First-principles data

When orthorhombic Mg₃WN₄ (Pmn2₁, #31) is calculated with G0W0 with the Bethe-Salpeter equation (from r2SCAN) (remark: estimated for the indirect exciton, with the direct one at 4.43 eV), the calculated optical gap E_opt from G_0W_0 plus the Bethe-Salpeter equation is 4.21 eV.

When the (131) surface of orthorhombic ZrInSn (Cmcm, #63) is calculated with r2SCAN, the E_surf is 1.04 J m⁻².

When rhombohedral Ba₆Ni₅O₁₅ (R32, #155) is calculated with r2SCAN+U (remark: the magnetic order is undecided), the largest local moment is 1.69 μ_B, the volume magnetization μ_0M is 0.06 T and the min(E_non-FM) − E_FM is 0.0 meV per magnetic atom.

When CsCuO (I4/mmm) is calculated with HSE06, the calculated minimum direct band gap is 2.46 eV.

We ran r2SCAN+rVV10 on the (110) surface of In2BiP (I-42d) and found that its IP is 4.79 eV.

When zinc-blende BePo is calculated with r2SCAN+rVV10, the calculated density is 7.25 g/cc, the energy relative to competing phases is -105 meV/atom and the atomisation energy per atom is 3.28 eV per atom. Experiment gives it a density of 7.3 g/cm³ (sphalerite).

When orthorhombic Hf₂ZrN₄ (Pnma, #62) is calculated with r2SCAN+rVV10, the elastic shear modulus is 129 GPa and the modulus of elasticity in tension is 323 GPa.

We ran r2SCAN+U+rVV10 on orthorhombic Cu₂NiTeO₆ (Ibca, #73) and found that its compression modulus is 172 GPa.